Calculated properties

1. rhombohedral ZrIBr (R3m): r2SCAN+rVV10 net magnetic moment μ 0.00 μB/atom
2. TaBe2Si2 (I4/mmm): r2SCAN meta-GGA atomic volume 12.7 Å³/atom